Calculated properties

amorphous SiO2 film surface with an areal OH density of 4.1/nm², reaction O-H* + Ru(C6H6)(chd) → O-Ru(C6H6)(chd·H)* (Ru(C6H6)(chd) = (benzene)(1,3-cyclohexadiene)ruthenium), A = 1.45 nm² per cell by optB88-vdW//r2SCAN+rVV10 (remark: r2SCAN+rVV10 missed its lab check on barriers; a lower path may exist; one patch of a glass that a learned potential made; the slab has a lower form) → activation barrier relative to the adsorbed state 0.76 eV, transition-state energy referenced to the reactants at infinite separation -0.52 eV